Calculated properties

We ran DFT-r2SCAN on La<sub>2</sub>CuAu<sub>3</sub>Al<sub>4</sub> [No. 115] and found that its volume per atom is 20 Å³/atom.